First-principles data

formula & case & method & remark & result \\
\hline
polar orthorhombic (Pca21) ZrO2 with Ca on 6.25% of the cation sites and W on 6.25% of the cation sites & stress-free, one quasi-random Zr28Ca2W2O64 cell, single domain, axis 1 the long one and 3 along the polarization as counted from fluorite & LDA & not checked against measurements & stiffness tensor element c$_{11}$ 372 GPa; stiffness tensor element c$_{22}$ 372 GPa; stiffness tensor element c$_{33}$ 353 GPa; stiffness tensor element c$_{23}$ 128 GPa; stiffness tensor element c$_{13}$ 122 GPa; stiffness tensor element c$_{12}$ 153 GPa \\
polar Pca2₁ orthorhombic Hf$_{0.75}$Zr$_{0.25}$O$_{2}$ & fully relaxed, one Hf$_{24}$Zr$_{8}$O$_{64}$ special quasirandom structure (SQS), single-domain, x_1 along the long axis and x_3 along P, with P referenced to fluorite & PBEsol & not checked against measurements & stiffness tensor element c$_{11}$ 388 GPa; stiffness tensor element c$_{22}$ 394 GPa; stiffness tensor element c$_{33}$ 383 GPa; stiffness tensor element c$_{23}$ 130 GPa; stiffness tensor element c$_{13}$ 118 GPa; stiffness tensor element c$_{12}$ 153 GPa \\
europium-doped Hf$_{0.5}$Zr$_{0.5}$O$_{2}$ in the polar Pca2_1 phase, Eu on 6.25% of cation sites with compensating V_O on 1.56% of O sites & fully relaxed, one Hf$_{15}$Zr$_{15}$Eu$_{2}$O$_{63}$ special quasirandom structure (SQS), single-domain, x_1 along the long axis and x_3 along P, with P referenced to fluorite & HSE06 & not checked against measurements & stiffness tensor element c$_{11}$ 342 GPa; stiffness tensor element c$_{22}$ 388 GPa; stiffness tensor element c$_{33}$ 386 GPa; stiffness tensor element c$_{23}$ 126 GPa; stiffness tensor element c$_{13}$ 103 GPa; stiffness tensor element c$_{12}$ 134 GPa \\
wurtzite Al$_{0.75}$Sc$_{0.25}$N doped with 8.33% La on the cation sites & (0001) growth plane, -2% biaxial strain, one quasi-random Al$_{32}$Sc$_{12}$La$_{4}$N$_{48}$ simulation cell, free of domain walls & LDA & not checked against measurements & stiffness tensor element c$_{11}$ 279 GPa; stiffness tensor element c$_{12}$ 162 GPa; stiffness tensor element c$_{13}$ 125 GPa; stiffness tensor element c$_{33}$ 249 GPa; stiffness tensor element c$_{44}$ 67 GPa \\